Computed values

We ran r2SCAN on the (170) surface of LaNi2AsN (space group Cmcm) (no spin) and found that its surface energy is 1.16 J/m2.